Computed values

crystal & symmetry & case & method & remark & result \\
\hline
monoclinic Au1 Nb4 (001) & C2/m & 5.4 Å slab & HSE06 & doubtful: it includes the strain energy of another functional's geometry & surface energy 2.12 J/m² \\
β-PtO2 & Pnnm & (001) surface, 6.3 Å film & LAK & doubtful: it includes the strain energy of another functional's geometry & surface energy 2.41 J/m² \\
orthorhombic Pd1 Pt1 Ti1 & Pnma & neutral platinum vacancy defect (Vac_Pt), 24-atom simulation cell & SCAN+rVV10 & - & density of states within about 0.4 eV of the Fermi level 0.625 states/eV per atom \\
tetragonal As2 Mn3 O2 Sr2 (100) & I4/mmm & 3.9 Å slab & HSE06 & doubtful & density of states within about 0.2 eV of the Fermi level 0.272 states/eV per atom \\
trigonal Al1 In2 P3 & P3m1 & magnesium atom occupying an indium lattice site (Mg_In) (site 3 of 4), substitution level 1/16 & HSE06 & doubtful & net spin moment of the cell 0.000 μB; largest spin moment on one atom 0.000 μB \\
rhombohedral N1 O1 Zr3 & R-3 & - & vdW-DF3-opt1 & - & density of states within about 0.4 eV of the Fermi level 0.456 states/eV per atom \\
tetragonal Te1 V2 & P4/nmm & bromine atom occupying a tellurium lattice site (Br_Te), substitution level 1/8 & rVV10 & - & substitution energy -0.28 eV \\
triclinic C3 Cu2 S3 & P-1 & zinc atom occupying a copper lattice site (Zn_Cu) (site 3 of 3), substitution level 1/8 & r2SCAN & - & substitution energy -0.53 eV \\
rhombohedral Ir1 Mo3 Ru1 W3 & R3 & - & v2-sregTM & - & density of states within about 0.4 eV of the Fermi level 1.010 states/eV per atom \\
CdZn5SeTe5 & P3m1 & P substituting for Se, 1 in 4 & r2SCAN & - & substitution energy 1.99 eV \\
trigonal ordered Hf1.5Zr0.5Al & P-3m1 & - & LDA & - & density of states within about 0.4 eV of the Fermi level 0.858 states/eV per atom; energy of mixing from Zr2Al and Hf2Al in the P63/mmc structure 4.147 meV/atom \\
rhombohedral Fe1 Nb2 V3 & R-3m & cobalt atom occupying an iron lattice site (Co_Fe), substitution level 1/4 & WC & - & density of states within about 0.4 eV of the Fermi level 1.112 states/eV per atom \\
orthorhombic B4 Co3 Fe2 Ni3 & Amm2 & - & MACE-MPA-0 (machine-learned potential) & - & energy of formation -0.26 eV per atom \\
orthorhombic Au3 Ba4 Zn1 & Pmm2 & - & r2SCAN & - & lattice constant a 4.575 Å; lattice constant b 4.883 Å; lattice constant c 12.26 Å \\
cubic Ca1 Ir1 P1 (001) & P2_13 & 6.1 Å slab & r2SCAN & - & work function 3.67 eV \\
tetragonal Ag1 In5 Te8 & P-42m & arsenic atom occupying a tellurium lattice site (As_Te) (next to 3 In), substitution level 1/16 & MACE-MPA-0 (machine-learned potential) & - & substitution energy 0.50 eV \\